DFT results

According to the learned potential PET-MAD, at its own relaxed structure and not DFT's, YBiI (Cmcm) has a volume in a learned potential, at its own relaxed structure of 33.23 Å³ per atom, a formation energy in a learned potential, at its own relaxed structures of -1.109 eV per atom and an energy above rivals in a learned potential, at its own relaxed structures of 137 meV per atom.

At the the learned potential PET-MAD, at its own relaxed structure and not DFT's level, KZn₄SnSb₂ (R3̄m, no. 166) shows a volume in a learned potential, at its own relaxed structure of 25.80 Å³ per atom, a formation energy in a learned potential, at its own relaxed structures of -0.148 eV per atom and an energy above rivals in a learned potential, at its own relaxed structures of 92 meV per atom.

According to the learned potential PET-MAD, at its own relaxed structure and not DFT's, NaAcIr₄ (F4̄3m, no. 216) has a volume in a learned potential, at its own relaxed structure of 18.60 Å³ per atom, a formation energy in a learned potential, at its own relaxed structures of -0.220 eV per atom and an energy above rivals in a learned potential, at its own relaxed structures of 44 meV per atom.

At the the learned potential PET-MAD, at its own relaxed structure and not DFT's level, Li8SrSn (P4mm) shows a volume in a learned potential, at its own relaxed structure of 26.25 Å³ per atom, a formation energy in a learned potential, at its own relaxed structures of -0.067 eV per atom and an energy above rivals in a learned potential, at its own relaxed structures of 156 meV per atom.